Calculated properties

Sr₂FeMoO₆ (SFMO) (space group P2₁/c) by r2SCAN+U → electron m* (∥ b) 0.49 m₀, electron effective mass along a 0.55 m₀, effective mass of electrons along the ab-plane normal 28 m₀
Sr2CuPdO4 (space group P4/mmm) by r2SCAN+U → NN Cu–O separation 1.94 Å, NN Pd–O separation 2.04 Å, NN Sr–O separation 2.63 Å
V₃Mo₆Cr₂ (space group C2/m) by r2SCAN meta-GGA → maximum sphere-projected spin moment 2.11 μ_B
O3-sodium chromite by r2SCAN+U → B/G 1.49, v_l 7.70 km/s, transverse wave speed c_T 4.58 km/s, Debye-averaged speed of sound 5.07 km/s, T_D 697 K, glass limit of κ_lat 2.0 W/(m·K)
Ba₂Pt₃SnO₁₂ (space group Cm) by r2SCAN meta-GGA → PDOS(E_F) of barium 5d orbitals per eV per atom of Ba 0.046, PDOS(E_F) of platinum 5d orbitals per eV per atom of Pt 0.42, PDOS(E_F) of tin 5s orbitals per eV per atom of Sn 0.006, PDOS(E_F) of tin 5p orbitals per eV per atom of Sn 0.016, PDOS(E_F) of oxygen 2p orbitals per eV per atom of O 0.27
K4Np3MoO12 (space group C2/m) by r2SCAN+U → formation energy from the elements -2.7 eV/atom
CaTiS₃ (calcium titanium sulfide) (space group P1) by r2SCAN meta-GGA → stiffness matrix element C45 1.2 GPa, stiffness matrix element C46 -1.2 GPa, stiffness matrix element C56 -3.8 GPa
Gd3Cu4Sn4 (space group Immm) by r2SCAN meta-GGA (remark: metallic, and in good metals electrons carry most of the heat) → B/G 1.62, v_l 4.28 km/s, transverse wave speed c_T 2.49 km/s, Debye-averaged speed of sound 2.76 km/s, T_D 299 K, glass limit of κ_lat 0.68 W/(m·K)
TlMgNpCl₆ (space group P3̄1c) by r2SCAN+rVV10 → formation energy from the elements -2.1 eV/atom
UCoGe (space group Pnma) by r2SCAN meta-GGA → PDOS(E_F) of uranium 6d orbitals per eV per atom of U 0.10, PDOS(E_F) of uranium 5f orbitals per eV per atom of U 0.95, PDOS(E_F) of cobalt 3d orbitals per eV per atom of Co 0.21, PDOS(E_F) of germanium 4s orbitals per eV per atom of Ge 0.006, PDOS(E_F) of germanium 4p orbitals per eV per atom of Ge 0.14
BaGa₂Po₄ (space group I422) by HSE06 hybrid DFT → calculated minimum direct band gap 1.03 eV, calculated band gap in the presence of spin-orbit coupling 0.00 eV
Nd3B2N4 (space group Immm) by r2SCAN meta-GGA → mean imaginary dielectric constant ε₂ due to interband transitions at wavelengths of 800 to 2500 nm 2.9